Calculated properties

r2SCAN+rVV10 run on Mo(100) [Im-3m] on HfZrO4(001) [P21] [ferroelectric hafnia (100)] (remark: this method failed a lab check: work of separation) finished: work of separation = 2.43 J/m²
r2SCAN+rVV10 with HSE06 band edges run on P42/mnm MoO2(001) on P21/c LaVO4(001) (remark: this method failed a lab check: a barrier's change between two metals on one substrate) finished: electron barrier = 1.43 eV, hole barrier = 3.68 eV
r2SCAN+rVV10 run on Ni(111) [Fm-3m] on Hf3Al3C5(0001) [P63/mmc] finished: work of separation = 3.78 J/m², shortest distance across = 2.32 Å, contact potential = 1.60 eV
r2SCAN+rVV10 run on YCu5(10-10) [P6/mmm] on BiVO4(001) [Pbcn] finished: shortest distance across = 1.94 Å, interface dipole = -1.67 eV
HSE06 run on substitutional Sn on the Si site at the Ti5Si3(0001)/Si(111) interface, 1.95 x 10^14 cm^-2 (remark: another sort of site lies lower; the contact is strongly strained; a lone dopant may differ; an idealized interface; the same calculation in r2SCAN failed its lab check) finished: energy relative to the main interface site (in place of Si, in the interior of Si) = 0.72 eV, energy relative to the main interface site (in place of Si, in the third atomic layer of Si) = 0.49 eV, energy relative to the main interface site (in place of Si, in the second atomic layer of Si) = 0.00 eV, energy relative to the main interface site (in place of Si, in the interior of Ti5Si3) = 1.03 eV
r2SCAN+rVV10 run on Sn(100)–ZnTiO3(10−14) interface (remark: this method failed a lab check: a work of adhesion's change between two substrates) finished: work of separation = 0.54 J/m², work of adhesion (at most twice the metal's surface energy) = 0.54 J/m², contact angle = 95 degrees
r2SCAN with HSE06 band edges run on RhIn on a N-terminated diamond(110) substrate (remark: this method failed its lab check) finished: electron barrier = 3.09 eV, hole barrier = 2.21 eV
r2SCAN+rVV10 with HSE06 band edges run on As(01-12)/single-layer phosphorene (remark: this method failed a lab check: a barrier's change between two contacts, against spectra) finished: electron barrier = 0.60 eV, hole barrier = 0.917 eV
r2SCAN+rVV10 run on GaS on Mo0.25W0.75Se2 finished: binding energy = 14.83 meV/Å², spacing = 3.525 Å, interface dipole = -0.024 eV
r2SCAN+rVV10 run on PtI4 homobilayer (remark: this method failed a lab check: normal stiffness) finished: normal stiffness = 39.0 GPa/nm
r²SCAN run on WN on a CdTe(001) substrate finished: interface energy = 0.54 J/m²
r2SCAN+rVV10 run on Ni(111)–TiO2-terminated SrTiO3(001) interface finished: spacing = 2.07 Å